First-principles data

reaction Zr(CH3CH(CH2)CH3)CpCl2* → ZrCpCl2* + CH3CH(CH2)CH3* on Al-terminated D023-ZrAl3(110) | optB88-vdW//rev-vdW-DF2 (remark: this method puts whole depositions too far uphill) | ΔEr (each adsorbed species calculated separately) -0.80 eV
Zn₄SeS₃ (P4̄3m), Te_S defect, ordered phase of the alloy | DD-RSH-CAM (remark: a charge may not be stable; not converged with the cell's size) | spectral width of the emission at T = 300 K (e⁻ capture, initial q = +1) 0.38 eV
ZrN (Fm3̄m), Brᵢ defect, lowest-energy site, kick-out configuration with Br on the N site, Br coordinated by 4 N and 6 Zr, host N displaced from lattice sites, Br from HBr releasing H₂ | DFT-r2SCAN (remark: not checked against measurements; the small cell strains the interstitial, raising its energy) | E_sol (no ZPE) 9.42 eV | dissolution energy including zero-point vibrational energy 9.44 eV
ceria (CeO2) (Fm-3m), Ag substituting for Ce, dopant-favourable growth limit, (Δμ_Ag, Δμ_Ce) = (0, -8.97) eV with respect to the elements | r²SCAN with HSE06 band edges (remark: not checked against measurements) | defect formation energy at the valence band maximum (q = -2) 7.60 eV | defect formation energy at the valence band maximum (q = -3) 9.57 eV | midgap formation energy 3.87 eV
HF-assisted oxidation by H₂O₂ in water of the Ge-Si bond in a Ge(OH)₃-SiH₃ cluster representing SiGe, 3 additional explicit water molecules, 1 M preassociated etchant, stepwise oxidation | ωB97M-V/C-PCM//B3LYP-D4 (remark: this method missed its lab check; no saddle was found, so a constrained structure stands in for it) | Gibbs free energy of TS2 (Ge–Si bond cleavage) relative to the separated reactants at 25 °C 29.1 kJ/mol
HfSiO₄ (I4₁/amd), Si_Hf-Y_Hf pair, charge 0, spin 1/2, about Cs symmetry, nucleus: Si with 5 O at 1.72 to 1.83 Å and 1 Si at 2.51 Å, part of the defect, 2.72 Å from the atom with the most spin | DFT-HSE06 (remark: a lower, rearranged state exists; the isotropic part lacks core polarization) | ²⁹Si Fermi contact term 0.19 MHz | ²⁹Si anisotropic hyperfine parameter b (with A∥ = a + 2b) -0.54 MHz
m-HfO₂, Ba_Hf-Ta_Hf pair, total magnetic moment 1 μB for q = -2 and 2 μB for q = -3 | DD-r²SCAN (remark: the spin is unsure; the pair isn't bound at some charges) | mass-weighted displacement ΔQ between charge states -2 and -3 1.80 amu^½ Å | largest single-atom relaxation between charge states -2 and -3 0.09 angstrom
pristine p(2×2)-reconstructed Ge(100) with buckled dimers, N atom (in NH2; bonded to 2 H, and to Ge of the surface) of the adsorbed product of the step NH3 → NH2* + H* (NH3 dissociates at a bond to H), adsorbed at a surface density of 0.78 × 10¹⁴ per cm² | r²SCAN ΔSCF on r²SCAN+rVV10 geometries (remark: not checked against measurements; the product may have lower forms) | XPS chemical shift of N 1s vs. N bonded to 3 H in NH₃(g) -2.96 eV | initial-state term of ΔEB(N 1s) relative to N attached to 3 H in NH₃ gas 0.61 eV | screening contribution to the N 1s binding energy shift with respect to N bound to 3 H atoms in gaseous NH₃ -3.57 eV
single NbOI₂-type layer of NbOClBr placed with Cl at the top and Br at the bottom, relaxed from a polar initial structure | HSE06 on r²SCAN+rVV10 geometries (remark: not checked against measurements) | 2D electric polarization in the plane of the sheet 133 pC/m | electrostatic potential difference (top vacuum minus bottom vacuum) -0.453 V | metal-ion effective charge averaged over its polar off-centering 9.6 e
diamond(100)-(2×1), with one H on each dimer atom, after adsorbing 2.0 O per nm², reaction 1/2 O2(g) → O(surface), 1.01 nm² surface cell | rev-vdW-DF2//r²SCAN+rVV10 (remark: r2SCAN+rVV10 missed its lab check on metals; a rebuilt layer, which a real surface needn't reach) | mean energy of reaction for building up this coverage from zero -1.74 eV | average reaction energy from 1.0 per nm² to this coverage -1.80 eV
Ge₄SeS₃ (P1̄), Cd_Ge defect, atomically ordered alloy, substitution at the 2i Wyckoff site, 3 neighbouring S atoms, average site–S distance 2.44 Å | r²SCAN+rVV10 | nearest-neighbour Cd–S distance, charge state 0 2.58 angstrom | magnitude of the Cd displacement from its lattice site for defect charge 0 0.34 angstrom
reaction iPr-amd* → CH3CH(CH3)NCCH3* + CH3CH(CH3)N* on Co/Si-terminated CoSi2(110), iPr-amd: N,N'-diisopropylacetamidinate | rev-vdW-DF2 | carbon-nitrogen distance in the activated complex (bond being broken) 1.94 angstrom | ν_imag of the transition state (magnitude, slab frozen) 289 cm⁻¹ | Bader charge on the adsorbate in the transition state (net) -1.54 e | ZPE correction to Ea,fwd -0.10 eV
gaseous TaCl3(OiPr)2⁺, doublet, cation of: trichlorodiisopropoxotantalum | ωB97X-D3(BJ) | min. Hirshfeld spin on one Cl atom 0.00 | maximum Hirshfeld spin population ρs(Cl) 0.53 | Hirshfeld spin population on each isopropoxo ligand 0.00
breaking of the Si–C bond in Si(OH)F₂-CH₂SiH₃ (model cluster for SiC or SiCO) by aqueous H₃PO₄, 3 added explicit waters, c(etchant) = 1 mol/L, along the associative path | PBE0-D3(BJ)/SMD//B3LYP-D4 (remark: this method missed its lab check) | effective activation Gibbs energy at 25 °C (maximum rise above the lowest preceding minimum, reactants included) 156.8 kJ/mol | common logarithm of the transition-state theory (TST) rate per bond per second in 1 molar etchant at 25 °C -14.7
am-Ga₂O₃, Ga atom (neighbours O at 1.89, 1.94, 1.94 and 1.97 Å; H at 1.65 Å; nearest metal Ga at 2.79 Å; 1.65 Å from the defect) at interstitial H (charge -1; as H on metal; nearest metals Ga at 1.7 Å, Ga at 1.8 Å, Ga at 2.6 Å, Ga at 2.9 Å and Ga at 3.2 Å) | DFT-r2SCAN (remark: such values missed their lab check; a learned potential made the glass; usually not the lowest form at this charge) | NQCC C_Q for Ga-71 15.9 MHz | quadrupolar asymmetry parameter ηQ 0.83
Mo₂C (Pbcn), bound S–vacancy pair, with the vacancy on the Mo site,, S in a Mo vacancy surrounded by 4 Mo and 2 C, C host atoms displaced from ideal sites, vacancy creation included, S supplied by H₂S decomposition to H₂, removed Mo to pure Mo | DFT-r2SCAN (remark: not checked against measurements) | E_sol (no ZPE) 2.85 eV | dissolution energy including zero-point vibrational energy 2.76 eV
aqueous redox pair [WO₂F(OH)(H₂O)₂] / [WOF(OH)₃]⁻ + H₂O | LC-ωPBE-D3(BJ)/SMD//B3LYP-D4 with no outer waters and a literature proton hydration energy (remark: the same calculation in ωB97M-V/SMD missed its lab check; the method's mean absolute error on like measurements is 0.44 V) | standard potential E° vs. SHE -0.47 V
wurtzite AlN (P6₃mc), Ge_Al-Zr_Al pair, charge +1, spin 1/2, about Cs symmetry, nucleus: Al with 4 N at 1.87 to 1.92 Å, 2.94 Å from the atom with the most spin, mean of 2 alike | DD-PBE0 on HSE06 geometries (remark: this charge is never the stable one; the isotropic part lacks core polarization) | isotropic component of the aluminum-27 hyperfine interaction 7.48 MHz | ²⁷Al anisotropic hyperfine constant b (A∥ = a + 2b) -0.49 MHz
amorphous In-Ga oxide (In:Ga = 1:2), O atom (bonded to 1 In and 2 Ga; 3.05 Å from the defect) at an O vacancy holding one H (charge +1; as H on metal; the missing O was bonded to 3 Ga; nearest metals Ga at 1.9 Å, Ga at 1.9 Å, Ga at 2.6 Å, In at 3.2 Å and Ga at 3.3 Å) | DFT-r2SCAN (remark: such values missed their lab check; a learned potential made the glass) | electric quadrupole coupling constant C_Q of the O-17 nucleus 6.09 MHz | quadrupolar asymmetry parameter ηQ 0.51
HCl* decomposition into Cl* + H* on aluminum/iridium-terminated IrAl(110) with 7.8 Cl per nm² already adsorbed, surface cell area 1.02 nm² | RPBE//rev-vdW-DF2 (remark: not checked against measurements; the layer rearranges into a higher form than its reference, and a lower one may exist) | ΔEr (each adsorbed species calculated separately) 0.65 eV
am-InGaZnO₄, H atom (neighbours In at 1.80 Å (which has 4 O), In at 2.30 Å (5 O); nearest O at 2.65 and 2.77 Å) at an O vacancy holding one H (charge 0; as H on metal; the missing O was bonded to 3 In; nearest metals In at 2.0 Å, In at 2.2 Å, In at 2.3 Å, Zn at 3.1 Å and In at 3.1 Å) | DFT-r2SCAN (remark: a learned potential made the glass; the structure isn't a minimum in HSE06; it may ionize in a larger cell; this form is never the stable one in HSE06) | s-orbital spin population in the atom's PAW sphere 0.020 electrons
a shorted capacitor of tetragonal (P42/nmc) ZrO2 (100) between Pt(110) electrodes, 8 cation planes thick, clamped to the polar phase's lattice, pseudocubic indices, fourfold axis in the plane along the polar phase's long axis, fcc Pt strained to fit the film, abrupt single-domain model | PBEsol on r²SCAN+rVV10 geometries (remark: not checked against measurements; the electrode is strained by up to 5.3%; an electrode reconstructed; an electrode reconstructed in the reference capacitor) | total energy of the capacitor minus that of its polar-film counterpart 35 meV per formula unit | combined interface and field term in the energy relative to the polar-film capacitor -0.01 J m-2
substitutional Ga on an Al site near the amorphous Al₂O₃/amorphous InGaZnO₄ interface, distance to interface 2 = 1.3 Å, in a-Al₂O₃, O coordination number 4 | HISS (remark: one site in one model; shallow levels aren't counted) | thermodynamically stable charge state for all Fermi levels in the gap of amorphous InGaZnO₄ 0.00 e
the fourth intermediate in the aqueous cleavage of the Si-N bond of SiF3-NHSiF3 (a cluster model of silicon nitride) by water (helped by H3PO4), 3 further explicit waters, etchant at 1 mol/L, associative path; at this point: adduct | ωB97M-V/SMD//B3LYP-D4 | Wiberg index of the scissile Si–N bond to the leaving group 0.34 | central Si atomic charge (IAO) 1.94 e | IAO charge on the leaving N -0.99 e
(CH₃)₂NNH₂* dissociating into CH₃N(CH₂)NH₂* and H* on Mo (110) precovered with 1.1 methylbenzene per square nanometre, surface cell area 1.75 nm² | harmonic transition-state theory on RPBE//rev-vdW-DF2 (remark: may be too fast, as any rise to the separated fragments isn't counted) | log₁₀ of the forward rate constant kf (s⁻¹) at 200 °C 7.2 | log₁₀ of the forward rate constant kf (s⁻¹) at 300 °C 8.1 | log₁₀ of the forward rate constant kf (s⁻¹) at 400 °C 8.8
α-Al2O3 (R-3c), interstitial Co, charge +2, spin 3/2, about Ci symmetry, nucleus: Al with 6 O at 1.82 to 1.99 Å and 1 Co at 2.25 Å, 2.25 Å from the atom with the most spin, mean of 2 alike | DFT-HSE06 (remark: the isotropic part lacks core polarization) | isotropic component of the aluminum-27 hyperfine interaction -5.72 MHz | ²⁷Al anisotropic hyperfine constant b (A∥ = a + 2b) 1.19 MHz
cubic AlP, Fe_Al defect, defect conc. 1E20/cm³, zero charge, 5 unpaired e⁻, temp. 300 K, relaxation-time approx. | r²SCAN + T-matrix and Boltzmann transport (remark: this method missed its lab check; leaves out scattering by the defect's spin or reorientation) | phonon frequency at 50% cumulative lattice thermal conductivity 2.4 THz | Λph at 50% cumulative κph 240 nm
a parallel bilayer of GaSe sliding from AbbA BccB to AbbA CaaC stacking, at +4% biaxial strain, sites lettered from the bottom, anions in capitals | rev-vdW-DF2 (remark: the same calculation in r2SCAN+rVV10 missed its lab check; sensitive to the choice of valence shells) | shear domain wall width (Frenkel-Kontorova model) 3.66 nm
amorphous ternary oxide containing indium and zinc in a mole ratio of 5 to 1, mean spectrum of 56 random O atoms, no defects present, broadening width 1 eV, energy scale anchored to the peak measured in ZnO | LAK with a full core hole on r²SCAN geometries (remark: such values missed their lab check; a learned potential made the glass) | onset energy of the oxygen K-edge NEXAFS spectrum at the 0.25 Mb level 531.38 eV | centroid energy of the O K-edge absorption spectrum between 528 and 548 eV 538.25 eV | oxygen K-edge absorption peak energy (1st of 2 peaks) 533.3 eV | O K-edge NEXAFS peak energy (2nd peak out of 2) 537.8 eV
anatase TiO₂ (I41/amd) doped with Ta on 3.12% of the Ti sites (9.1×10²⁰ cm⁻³), periodic neutral impurities, r2SCAN lattice of the undoped host, spin-orbit coupling neglected | DFT-r2SCAN (remark: not checked against measurements) | Fermi energy above the conduction band edge for jellium doping of the pure host to the same electron density 0.317 eV
wurtzite AlN doped with O (6.25% of anion sites), charge-compensated by cation vacancies (2.08% of cation sites), (0001) film at +2% biaxial strain, Al47N45O3 cell, uniform polarization reversal through the layered hexagonal structure | DFT (LDA) | Ps along c (ΔP/2) 121.5 μC cm⁻²
an As vacancy with added F near the interface of Al2O3 on As-terminated GaAs(001), 0.7 Å into the GaAs from interface 1, the upper As-terminated (001) face of GaAs against Al2O3 | TASK (remark: one site in one model; a metastable level in HSE06; its depth differs with its charge; the same calculation in HSE06 missed its lab check) | thermodynamic charge-state transition energy (+2/+1) from the valence band top of GaAs 0.40 eV